We ran HSE06 on WPt2Ni (I4/mmm) and found that its electronic density of states near the Fermi level (within about 0.2 eV) is 0.443 states/eV per atom and its average electron speed at the Fermi level is 4.620 10⁵ m/s.

We ran vdW-DF-C09 on tetragonal AgIn₂ (P4/nmm) and found that its electronic density of states near the Fermi level (within about 0.2 eV) is 0.347 states/eV per atom.

We ran PBEsol on tetragonal HfNi₆Al (P4/mmm) (on the lattice of HfNi6Sn) and found that its electronic density of states near the Fermi level (within about 0.2 eV) is 0.814 states/eV per atom.

When tetragonal Mn₃Si₄ (I4/mmm) is calculated with HSE06, the electronic density of states near the Fermi level (within about 0.2 eV) is 0.359 states/eV per atom.

We ran HSE12 on ZnNi2In (P63/mmc) and found that its electronic density of states near the Fermi level (within about 0.2 eV) is 0.348 states/eV per atom.

We ran HSE06 on CrB-type NbB (+0.8% biaxial strain in the (001) plane) and found that its electronic density of states near the Fermi level (within about 0.2 eV) is 0.211 states/eV per atom, its average electron speed at the Fermi level is 6.466 10⁵ m/s, its strain energy is 2.796 meV per atom and its ⟨σ∥⟩ (tension positive) is 4.809 GPa.

When cubic Nb₂VMo (Fm3̄m) is calculated with BLYP, the electronic density of states near the Fermi level (within about 0.2 eV) is 1.364 states/eV per atom, the average electron speed at the Fermi level is 4.589 10⁵ m/s, the arithmetic mean of the Voigt and Reuss shear moduli is 32.68 GPa, the Hill-averaged Young's modulus is 92.44 GPa, the elastic stiffness c11 is 275.1 GPa and the elastic stiffness c12 is 131.9 GPa.

We ran LDA (VWN) on HgPbSe (P3m1) (on the lattice of HgSnSe) and found that its electronic density of states near the Fermi level (within about 0.2 eV) is 0.208 states/eV per atom and its average electron speed at the Fermi level is 7.600 10⁵ m/s.

When tetragonal Sn₂CuIn (P4/mmm) is calculated with HSE06, the electronic density of states near the Fermi level (within about 0.2 eV) is 0.322 states/eV per atom.

We ran AM05 on θ-Al₂Cu and found that its electronic density of states near the Fermi level (within about 0.2 eV) is 0.340 states/eV per atom.

When Ir2Rh (Immm) is calculated with PBEsol, the electronic density of states near the Fermi level (within about 0.2 eV) is 0.979 states/eV per atom, the average electron speed at the Fermi level is 5.476 10⁵ m/s, the arithmetic mean of the Voigt and Reuss shear moduli is 219.8 GPa, the Hill-averaged Young's modulus is 548.0 GPa, the Poisson's ratio (Voigt–Reuss–Hill average) is 0.246 and the longitudinal wave speed cL in a polycrystal is 5.796 km/s.

We ran WC on Pd2CuSn (I4/mmm) (-4.5% biaxial strain in the (010) plane, other dimensions held) and found that its electronic density of states near the Fermi level (within about 0.2 eV) is 0.363 states/eV per atom and its average electron speed at the Fermi level is 8.284 10⁵ m/s.